We ran CHGNet 0.3.0 (machine-learned potential) on K2HgO2 [#139] (-2% isotropic strain within the (110) plane) and found that its elastic strain energy is 4.229 meV per atom and its direction-averaged in-plane stress σip (positive for tension) is -1.407 GPa. We ran r2SCAN meta-GGA on cesium germanium tribromide (CsGeBr3) [#221] (lattice parameters set to CsSnBr3 values) and found that its calculated minimum direct energy gap is 1.364 eV. We ran PBEsol+SOC on NbMoTiVSi4 [Pmm2] and found that its calculated electronic band gap is 0.00 eV. We ran PBEsol0 on YScIn4N6 [#8] and found that its calculated minimum direct energy gap is 3.095 eV. We ran DFT-LDA on SRO (SrRuO3) [#63] and found that its energy relative to the I4/mcm phase is 19.81 meV per atom. When CsCl-type PdCu (at p = 12 GPa) is calculated with DFT (PBEsol), the unit-cell parameter a is 2.907 angstrom, the ρ is 11.48 g/cm³, the average distance from each atom to its closest neighbor is 2.518 angstrom, the minimum first-shell coordination distance d_min of Cu is 2.518 angstrom, the distance from copper to the furthest atom in its first coordination sphere is 2.518 angstrom and the volume strain εV is -5.449 %. Experimentally, PdCu (β, cP2, Pm-3m) at ambient pressure has a = 2.96 Å. When Be3VO4 [Pm-3m] is calculated with r2SCAN meta-GGA, the largest atomic spin magnetic moment is 1.954 μ_B. We ran DFT (PBE) on Y2FeAlO6 [Fm-3m] and found that its average DOS within approximately ±0.2 eV of the Fermi level is 0.397 states/eV per atom, its electron spin polarization in an energy window around EF is -100 % and its largest atomic spin magnetic moment is 0.812 μ_B.